Computed values

Within r2SCAN-D4//ωB97X-D3(BJ), an intermediate in the gas-phase exchange of ligands between ZnCl2 and AlI3 to give ZnClI and AlClI2 (on the singlet surface, new bonds made with the old ones still present) (remark: not checked against measurements) is found to have an enthalpy minus the summed enthalpies of the isolated reactants, all at 298 K of -123.9 kJ/mol.
an intermediate of the gas-phase ligand exchange MoF6 + Al(N(CH3)2)3 → Mo(N(CH3)2)F5 + Al(N(CH3)2)2F (singlet, with both the old and the new bonds) was studied in PBE0-D3(BJ)//ωB97X-D3(BJ) (remark: not checked against measurements), where its enthalpy minus the summed enthalpies of the isolated reactants, all at 298 K equals -137.4 kJ/mol.
an intermediate in the gas-phase exchange of ligands between CrO2Cl2 and BH3 to give CrH(O)2Cl and BH2Cl (on the singlet surface, new bonds made with the old ones still present) was studied in r2SCAN-D4//ωB97X-D3(BJ) (remark: not checked against measurements), where its enthalpy minus the summed enthalpies of the isolated reactants, all at 298 K equals -46.4 kJ/mol.
the product complex for the gas-phase ligand-exchange reaction MoF5 + Zn(C2H5)2 → Mo(C2H5)F4 + Zn(C2H5)F (spin multiplicity 2) was studied in PBE0-D3(BJ)//ωB97X-D3(BJ) (remark: not checked against measurements), where its enthalpy minus the summed enthalpies of the isolated reactants, all at 298 K equals -144.1 kJ/mol.
Within r2SCAN-D4//ωB97X-D3(BJ), the product complex of the gas-phase ligand exchange RhCl3 + Al(C2H5)3 → Rh(C2H5)Cl2 + Al(C2H5)2Cl (singlet) (remark: not checked against measurements; a ground state's spin is unsure) is found to have an enthalpy minus the summed enthalpies of the isolated reactants, all at 298 K of -418.6 kJ/mol.
the pre-reaction complex of the gas-phase ligand exchange Rh(CH2CHCH2)3 + AlH(CH3)2 → RhH(CH2CHCH2)2 + Al(CH2CHCH2)(CH3)2 (singlet state) was studied in PW6B95-D3(BJ)//ωB97X-D3(BJ) (remark: not checked against measurements), where its enthalpy minus the summed enthalpies of the isolated reactants, all at 298 K equals -56.2 kJ/mol.
Within PW6B95-D3(BJ)//ωB97X-D3(BJ), the product complex for the gas-phase ligand-exchange reaction HfF4 + AlH3 → HfHF3 + AlH2F (singlet state) (remark: not checked against measurements) is found to have an enthalpy minus the summed enthalpies of the isolated reactants, all at 298 K of -117.5 kJ/mol.
the reactant complex of the gas-phase oxidative addition Rh(acac)(CO) + HI → RhH(acac)I(CO) (singlet; acac: acetylacetonate) was studied in PW6B95-D3(BJ)//ωB97X-D3(BJ) (remark: not checked against measurements), where its enthalpy minus the summed enthalpies of the isolated reactants, all at 298 K equals -89.4 kJ/mol.
Within r2SCAN-D4//ωB97X-D3(BJ), the product complex for the gas-phase ligand-exchange reaction RhCl(CO)2 + AlI3 → RhI(CO)2 + AlClI2 (singlet state) (remark: not checked against measurements) is found to have an enthalpy minus the summed enthalpies of the isolated reactants, all at 298 K of -206.2 kJ/mol.
Within PW6B95-D3(BJ)//ωB97X-D3(BJ), the reactant complex for gas-phase oxidative addition of NH3 to MoBr4 to give MoH(NH2)Br4 (spin triplet) (remark: not checked against measurements) is found to have an enthalpy minus the summed enthalpies of the isolated reactants, all at 298 K of -95.9 kJ/mol.
Within r2SCAN-D4//ωB97X-D3(BJ), the reactant complex (RC) for the abstraction ZrF4(g) + H(g) → ZrF3(g) + HF(g) (spin multiplicity 2) (remark: not checked against measurements) is found to have an enthalpy minus the summed enthalpies of the isolated reactants, all at 298 K of 0.7 kJ/mol.
Within r2SCAN-D4//ωB97X-D3(BJ), an intermediate in the gas-phase exchange of ligands between TiI4 and AlH3 to give TiHI3 and AlH2I (on the singlet surface, new bonds made with the old ones still present) (remark: not checked against measurements) is found to have an enthalpy minus the summed enthalpies of the isolated reactants, all at 298 K of -94.5 kJ/mol.